{"compound": "Zn4TeS3", "space_group": "P-43m", "system": "(100) surface", "method": "DFT-r2SCAN", "surface energy σ [J/m^2]": 0.57}
{"compound": "MnO₅₆Pt₁₅Sc₁₆", "space_group": "R3̄m, No. 166", "method": "DFT-HSE06", "computed bandgap [eV]": 3.10}
{"compound": "Co₃Mn₂Si", "space_group": "P3̄m1, No. 164", "method": "DFT-r2SCAN", "shear modulus μ [GPa]": 129, "elastic modulus [GPa]": 326}
{"compound": "ThCr2Si2-type Co₂Si₂Sm", "system": "(105) slab, spin polarisation off", "method": "DFT-r2SCAN", "E_vac − E_F [eV]": 3.50}
{"compound": "D8m Si₃V₅", "system": "(114) slab", "method": "DFT-r2SCAN", "surface energy σ [J/m^2]": 2.64}
{"compound": "WB4", "space_group": "P63/mmc", "system": "(20-21) surface", "method": "r2SCAN+rVV10", "surface energy σ [J/m^2]": 3.36}
{"compound": "Ba₃MgNbO₉Ta", "space_group": "P3m1, No. 156", "method": "DFT-r2SCAN", "minimum swap energy ΔE_swap over pairs of unlike atoms [eV]": 0.01}
{"compound": "TiW", "space_group": "Fd-3m", "system": "(110) surface", "method": "DFT-r2SCAN", "surface energy σ [J/m^2]": 2.46}